crystal & space group & theory & shortest interatomic distance [Å] \\
\hline
ScPdAu$_4$ & C2/m & r2SCAN meta-GGA & 2.822 \\
ordered PbS$_{0.2}$Te$_{0.8}$ & C2/m & HSE06 hybrid DFT & 3.041 \\
CuSn$_2$As$_3$ & Cc & r2SCAN meta-GGA & 2.364 \\
Sr$_2$AuCu & P2$_1$/m & r2SCAN meta-GGA & 2.665 \\
ordered PdSe$_{0.5}$S$_{1.5}$ & P2$_1$ & r2SCAN meta-GGA & 2.098 \\
Ca$_2$W$_2$N$_5$ & C2/m & r2SCAN meta-GGA & 1.772 \\
Hf$_2$IrPd & C2/m & r2SCAN meta-GGA & 2.682 \\
AuZn5 & P21/m & r2SCAN meta-GGA & 2.601 \\
Cd4HgS3Te2 & Cm & HSE06 hybrid DFT & 2.557 \\
Ag2CdSiSSe3 & Cm & HSE06 hybrid DFT & 2.140 \\
SrRh$_2$As$_2$ & P2$_1$/c & r2SCAN meta-GGA & 2.389 \\
Ag5F6 & C2/m & DFT (PBEsol) & 2.261 \\
Rb$_2$NbBr$_2$I$_4$ & C2/m & r2SCAN meta-GGA & 2.546 \\
CoCr2Se4 & C2/m & DFT (PBEsol) & 2.416 \\
AuBiO$_2$ & P2$_1$/m & r2SCAN meta-GGA & 2.021 \\
CoVS3 & P21/m & r2SCAN meta-GGA & 2.202 \\
CaMgF4 & C2/c & HSE06 hybrid DFT & 1.933 \\
YO$_2$ & C2/m & HSE06 hybrid DFT & 1.446 \\
Hf5Zr2N2 & C2/m & r2SCAN meta-GGA & 2.220 \\
PtCu$_5$ & P2/m & r2SCAN meta-GGA & 2.494 \\
Ag$_2$In$_3$ & C2/m & r2SCAN meta-GGA & 2.920 \\
Sc$_3$SiSe & P2$_1$/m & r2SCAN meta-GGA & 2.678 \\
monoclinic NaSbS2 & C2/c & HSE06 hybrid DFT & 2.438 \\
In$_3$BAs$_2$Sb$_2$ & Cm & r2SCAN meta-GGA & 2.084 \\